Calculations on the (100) surface of Pd4S (P-421c) (10.2 Å film) with r2SCAN meta-GGA yield an average nearest-neighbor distance of 2.309 angstrom, a slab thickness d between the centres of the outermost atoms of 9.154 angstrom and a smallest interatomic separation of 2.261 angstrom.
With DFT (PBE), we obtain for the (100) face of WGeSi (Cmmm, orthorhombic) (9.3 Å thick) an average nearest-neighbor distance of 2.561 angstrom, a slab thickness d between the centres of the outermost atoms of 7.482 angstrom and a smallest interatomic separation of 2.486 angstrom.
Calculations on a (110) surface slab of TaAl (t_film ≈ 12 Å, surface ∥ parent {100}_cubic, outermost Al → Co) with DFT (PBEsol) yield an average nearest-neighbor distance of 2.635 angstrom, a separation of the outermost nuclei along the surface normal of 9.756 angstrom and a substituent–host nearest-neighbor distance in the film of 2.461 angstrom.
With DFT (PBEsol), we obtain for the (11-20) face of In₂GaN₂As (P3m1, trigonal) (3.6 Å thick) an average nearest-neighbor distance of 2.051 angstrom, a slab thickness d between the centres of the outermost atoms of 3.320 angstrom and a smallest interatomic separation of 1.849 angstrom.
With DFT (PBE), we obtain for the (001) surface of stishovite (SiO2) (P42/mnm) (12.1 Å film) an average nearest-neighbor distance of 1.733 angstrom, a slab thickness d between the centres of the outermost atoms of 11.02 angstrom and a smallest interatomic separation of 1.674 angstrom.
With DFT (PBE), we obtain for the (110) face of AuGaAl (F-43m, cubic) (10.8 Å thick) an average nearest-neighbor distance of 2.635 angstrom, a slab thickness d between the centres of the outermost atoms of 9.055 angstrom and a smallest interatomic separation of 2.595 angstrom.
With DFT (PBE), we obtain for the (100) face of W₂MoSi₆ (Fmmm, orthorhombic) (4.6 Å thick) an average nearest-neighbor distance of 2.549 angstrom, a slab thickness d between the centres of the outermost atoms of 2.720 angstrom and a smallest interatomic separation of 2.470 angstrom.
With DFT (PBE), we obtain for the (001) face of NaLuO₂ (I4₁/amd, tetragonal) (7.5 Å thick) an average nearest-neighbor distance of 2.199 angstrom, a slab thickness d between the centres of the outermost atoms of 5.686 angstrom and a smallest interatomic separation of 2.091 angstrom.